Computed values

Calculations on hexagonal Pu2Co (space group P-62m) ((0001) biaxial strain, ε = +2.4%) with DFT-PBEsol yield a near-Fermi-level density of states (DOS, window half-width ≈ 0.2 eV) of 3.556 states/eV per atom, a spin polarisation of the electronic states near the Fermi level of 70.38 %, a maximum spin magnetic moment on a single atom of 4.811 μ_B, an elastic strain energy of 3.026 meV atom⁻¹ and an average of the two in-plane principal stresses (tension taken as positive) of 0.634 GPa.
With DFT-r2SCAN, we obtain for tetragonal SrCu2O2 (space group I41/amd) ((100) biaxial strain, ε = +1%) a volume of 14.8 Å3/atom.
Calculations on monoclinic Cs2PbZn2S4 (space group C2/m) with r2SCAN-L yield an effective mass of electrons of 0.53 m_0.
With HISS, we obtain for tetragonal Fr2AsOF5 (space group I4mm) (-2.4% axial strain in the [110] direction) a theoretical minimum direct energy gap of 6.209 eV and an orientationally averaged effective hole mass (harmonic average) of 2.551 m_0.
With DFT-r2SCAN, we obtain for monoclinic WMo2Te6 (space group C2/m) (remark: doubtful: the average over energy may be far from the value at the Fermi level itself, and can even change the other way) a near-Fermi-level density of states (DOS, window half-width ≈ 0.2 eV) of 0.551 states/eV per atom.
With DFT-HSE06, we obtain for Pd8SbP2 (space group C2/m) a formation enthalpy of -0.66 eV atom⁻¹.
Calculations on cubic FeZn6 (space group Fm-3m) with DFT-r2SCAN (remark: doubtful) yield a maximum spin magnetic moment on a single atom of 2.100 μ_B.
With DFT-r2SCAN, we obtain for tetragonal TiWN (space group P4/nmm) a volume of 11.9 Å3/atom.
With DFT (LDA), we obtain for orthorhombic NiPd3 (space group Cmmm) a net magnetic moment μ of 0.40 μB/atom.
With DFT-PBEsol, we obtain for cubic UGa3 (space group Pm-3m) a formation enthalpy of -0.22 eV atom⁻¹. In experiments on it, the formation enthalpy is -102 kJ/mol (Cu3Au type, 298 K, dynamic differential calorimetry).
Calculations on Cu3NbS4 (space group I-42m) with DFT-PBEsol yield a Hill shear modulus of 16.37 GPa, a VRH Young's modulus of 46.33 GPa, a c11 of 107.5 GPa, a c12 of 85.61 GPa and a c13 of 81.36 GPa.
With DFT-r2SCAN, we obtain for orthorhombic TiNi5 (space group Cmmm) ((001) biaxial strain, ε = +1.5%) a near-Fermi-level density of states (DOS, window half-width ≈ 0.2 eV) of 1.051 states/eV per atom, an elastic strain energy of 3.642 meV atom⁻¹ and an average of the two in-plane principal stresses (tension taken as positive) of 3.436 GPa.